First-principles data

B1 muriate of potash, (001)-oriented surface, 6.2 Å slab by DFT (r2SCAN) -> valence band maximum below the vacuum level 6.6 eV; vs lab value: KCl (Fm-3m): ionisation energy 8.72 eV (photoelectric threshold)
N-melilite (N₄O₃Si₃Y₂), (100)-oriented surface, 11.5 Å slab by WC -> valence band maximum below the vacuum level 4.5 eV
S₃SeW₂ (Cm, monoclinic), two-dimensional crystal, 1L nanosheet by hybrid DFT (HSE06) (remark: doubtful) -> valence band maximum below the vacuum level 5.7 eV
ZnSiN₂ (zinc silicon nitride) (P3m1, trigonal), (11-20)-oriented surface, 7.6 Å slab by DFT (r2SCAN) -> valence band maximum below the vacuum level 5.3 eV
Bi₂Sb₂SeTe₅ (Pm, monoclinic), two-dimensional crystal, 1L nanosheet by vdW-DF-cx (remark: doubtful) -> valence band maximum below the vacuum level 5.4 eV
β-gallium(III) nitride, (110)-oriented surface, 4.8 Å slab by vdW-DF -> valence band maximum below the vacuum level 5.6 eV; vs lab value: GaN (P63mc): ionisation energy 7.5 eV (p-type; sum of electron affinity and band gap)
Al₄As₂PSb (R3m, rhombohedral), (11-20)-oriented surface, 4.1 Å slab by DFT (r2SCAN) -> valence band maximum below the vacuum level 5.8 eV
MoSTe (R3m, rhombohedral), two-dimensional crystal, 2-layer-thick film by HSEsol (remark: doubtful) -> valence band maximum below the vacuum level 3.7 eV
HAlO2, neutral O vacancy (3-fold site) in a sheet, 32-atom cell by DFT-PBEsol (remark: doubtful) -> valence band maximum below the vacuum level 6.0 eV
MoS₄W (Pm, monoclinic), two-dimensional crystal, 1L nanosheet by PBE+D3(BJ) -> valence band maximum below the vacuum level 5.8 eV
AuLiTe₄ (P2/c, monoclinic), (010)-oriented surface, 8.8 Å slab by DFT-PBE -> valence band maximum below the vacuum level 4.2 eV
GaIn₂Se₃ (Cm, monoclinic), two-dimensional crystal, 1L nanosheet by PBE+D3(BJ) -> valence band maximum below the vacuum level 5.8 eV